Simulation summary

Task: estimate the r²SCAN+rVV10 result for Fm-3m Pd(100) on P4/nbm BaAl2Te4(100) (remark: this method failed a lab check: work of separation).
Answer: work of separation 2.17 J/m²

Task: estimate the r²SCAN+rVV10 result for the AuSn(0001) (P63/mmc)/PtIn2(111) (Fm-3m) interface.
Answer: work of separation 1.98 J/m², shortest distance across 2.73 Å and contact potential 0.0255 eV

Q: What does r²SCAN+rVV10 give for the HfSe2(0001) (P-3m1)/GaP(111)B (F-43m) interface?
A: The work of separation is 0.365 J/m², the shortest distance across is 2.47 Å and the interface dipole is -0.0617 eV.

Task: estimate the r²SCAN+rVV10 result for the Ti2C(100) (Fd-3m)/TaN(100) (Fm-3m) interface.
Answer: work of separation 4.80 J/m², shortest distance across 2.01 Å and contact potential 0.749 eV

Task: estimate the r²SCAN+rVV10 result for R-3c Cr2O3(01-12) on P63mc ZnO(10-10).
Answer: work of separation 1.30 J/m², shortest distance across 1.96 Å and interface dipole -0.418 eV

Q: What does r²SCAN+rVV10 give for the SnO2(100) (P42/mnm)/CdTe(110) (F-43m) interface?
A: The work of separation is 0.733 J/m², the shortest distance across is 2.23 Å and the interface dipole is 1.16 eV.

Q: What does r²SCAN+rVV10 give for the MgCl2(0001) (P-3m1)/CaMg2Sb2(0001) (P-3m1) interface?
A: The work of separation is 0.178 J/m², the shortest distance across is 3.16 Å and the interface dipole is -0.522 eV.

Task: estimate the r²SCAN+rVV10 result for the Ca3BiN(100) (Pm-3m)/CaTe(100) (Fm-3m) interface.
Answer: work of separation 0.782 J/m², shortest distance across 2.27 Å and interface dipole -0.932 eV

Task: estimate the r²SCAN+rVV10 result for the CuAlO2(10-10) (P63/mmc)/CaSe(100) (Fm-3m) interface.
Answer: work of separation 0.469 J/m², shortest distance across 2.48 Å and interface dipole 0.0669 eV

Q: What does r²SCAN+rVV10 give for the Li(100) (Im-3m)/Fe3Al2Si4(010) (Cmcm) interface?
A: The work of separation is 2.28 J/m², the shortest distance across is 2.38 Å and the contact potential is -2.07 eV.

Task: estimate the r²SCAN+rVV10 result for a film of Ag(111) on TiO2(101) (anatase structure) (remark: this method failed a lab check: a work of adhesion's change between two substrates).
Answer: work of separation 0.660 J/m², work of adhesion (at most twice the metal's surface energy) 0.657 J/m² and contact angle 118 degrees

Task: estimate the r²SCAN+rVV10 result for the Na(110) (Im-3m)/Mo5Ge3(110) (I4/mcm) interface, fit 3.
Answer: work of separation 1.44 J/m², shortest distance across 2.79 Å and contact potential -1.92 eV

Task: estimate the r²SCAN+rVV10 result for a film of Ru(0001) on VN(001) (rock salt structure).
Answer: work of separation 2.65 J/m², work of adhesion (at most twice the metal's surface energy) 2.65 J/m², contact angle 100 degrees and spacing 2.04 Å

Task: estimate the r²SCAN+rVV10 result for the PtSe2(0001) (P-3m1)/MnPd(110) (P4/mmm) interface.
Answer: work of separation 1.39 J/m², shortest distance across 2.47 Å and contact potential 0.736 eV

Q: What does r²SCAN+rVV10 give for Fm-3m Ir(100) on Pnma SrRuO3(010)?
A: The work of separation is 3.37 J/m², the shortest distance across is 1.97 Å and the contact potential is 0.942 eV.

Task: estimate the r²SCAN+rVV10 result for the Hf2S(0001) (P63/mmc)/GeSb2Te4(0001) (R-3m) interface (remark: this method failed a lab check: work of separation).
Answer: work of separation 2.38 J/m²

Task: estimate the r²SCAN+rVV10 result for P42/mnm IrO2(110) on Pnnm PtO2(110) (remark: this method failed a lab check: work of separation).
Answer: work of separation 3.75 J/m²

Task: estimate the r²SCAN+rVV10 result for the Cu2SiS3(010) (Cc)/ZrO2(100) (P42/nmc) interface.
Answer: work of separation 1.58 J/m², shortest distance across 1.66 Å and interface dipole 2.51 eV

Q: What does r²SCAN+rVV10 give for the CdSiAs2(110) (I-42d)/Ge(110) (Fd-3m) interface?
A: The work of separation is 1.88 J/m², the shortest distance across is 2.42 Å and the interface dipole is -0.242 eV.

Task: estimate the r²SCAN+rVV10 result for the NaI(110) (Fm-3m)/ZrSe3(001) (P21/m) interface.
Answer: work of separation 0.224 J/m², shortest distance across 3.23 Å and interface dipole 0.154 eV

Task: estimate the r²SCAN+rVV10 result for the Y2SiO5(20-1) (C2/c)/Ag2SiO3(011) (P212121) interface.
Answer: work of separation 1.38 J/m², shortest distance across 2.08 Å and interface dipole -0.0834 eV

Q: What does r²SCAN+rVV10 give for the Cu2ZnGeSe4(001) (I-42m)/MoSe2(0001) (P63/mmc) interface?
A: The work of separation is 0.363 J/m², the shortest distance across is 2.49 Å and the interface dipole is 0.350 eV.

Task: estimate the r²SCAN+rVV10 result for the SrBi2Ta2O9(110) (Cmc21)/ZnGeAs2(101) (I-42d) interface, fit 3.
Answer: work of separation 1.02 J/m², shortest distance across 1.86 Å and interface dipole -1.11 eV

Q: What does r²SCAN+rVV10 give for the ZrS(001) (P4/nmm)/ScSi(001) (Cmcm) interface?
A: The work of separation is 0.948 J/m², the shortest distance across is 2.35 Å and the contact potential is -0.390 eV.